{"formula": "CoErO3 perovskite", "xc": "r²SCAN+U", "remark": "without LO-TO splitting", "maximum zone-center phonon frequency (no LO-TO splitting) [cm⁻¹]": 685}
{"formula": "ordered Ba0.5Sr0.5HfO3", "sg": "I-42m, #121", "xc": "r2SCAN", "remark": "has imaginary modes; without LO-TO splitting", "maximum zone-center phonon frequency (no LO-TO splitting) [cm⁻¹]": 818}
{"formula": "SnBi2F8", "sg": "C2/m, #12", "xc": "r2SCAN", "remark": "has imaginary modes; without LO-TO splitting", "maximum zone-center phonon frequency (no LO-TO splitting) [cm⁻¹]": 422}
{"formula": "InSnSe", "sg": "P-3m1", "xc": "r²SCAN+rVV10", "remark": "without LO-TO splitting", "maximum zone-center phonon frequency (no LO-TO splitting) [cm⁻¹]": 209}